* Ti2CrAg2S6 (C2/m): DFT-r2SCAN electrons per atom (filled shells, S 3p) 4.7, band centre from the valence band top (filled shells, S 3p) -3.57 eV
* WScO4 (Cmmm): r2SCAN+U electrons per atom (filled shells, Sc 3d) 1.1, band centre from the valence band top (filled shells, Sc 3d) -4.35 eV, electrons per atom (filled shells, W 5d) 3.2, band centre from the valence band top (filled shells, W 5d) -4.62 eV, electrons per atom (filled shells, O 2p) 4.9, band centre from the valence band top (filled shells, O 2p) -3.87 eV
* MnC2O4·2H2O (C2/c): r2SCAN+U+rVV10 electrons per atom (filled shells, O 2p) 4.8, band centre from the valence band top (filled shells, O 2p) -4.79 eV
* Mo2AcCsO7 (P4/mmm): r2SCAN+U electrons per atom (filled shells, Mo 4d) 3.5, band centre from the valence band top (filled shells, Mo 4d) -5.13 eV, electrons per atom (filled shells, O 2p) 4.8, band centre from the valence band top (filled shells, O 2p) -4.01 eV
* MnTaS4 (P2/m): r2SCAN+rVV10 electrons per atom (filled shells, Mn 3d) 5.3, band centre from the Fermi level (filled shells, Mn 3d) -3.78 eV, electrons per atom (filled shells, Ta 5d) 3.6, electrons per atom (filled shells, S 3p) 4.5, band centre from the Fermi level (filled shells, S 3p) -3.59 eV
* AlMo2V2 (C2/m): DFT-r2SCAN electrons per atom (filled shells, V 3d) 3.9, band centre from the Fermi level (filled shells, V 3d) -1.47 eV, electrons per atom (filled shells, Mo 4d) 5.3, band centre from the Fermi level (filled shells, Mo 4d) -2.59 eV, electrons per atom (filled shells, Al 3p) 2.5, band centre from the Fermi level (filled shells, Al 3p) -3.19 eV
* PtRh2La2Si3 (Amm2): DFT-r2SCAN electrons per atom (filled shells, Pt 5d) 8.9, band centre from the Fermi level (filled shells, Pt 5d) -3.85 eV, electrons per atom (filled shells, Si 3p) 2.8, band centre from the Fermi level (filled shells, Si 3p) -3.43 eV
* Ca2Na3SbO6 (Fddd): DFT-r2SCAN electrons per atom (filled shells, Sb 5s) 0.7, band centre from the valence band top (filled shells, Sb 5s) -6.83 eV, electrons per atom (filled shells, Sb 5p) 1.1, band centre from the valence band top (filled shells, Sb 5p) -3.53 eV, electrons per atom (filled shells, O 2p) 5.3, band centre from the valence band top (filled shells, O 2p) -1.30 eV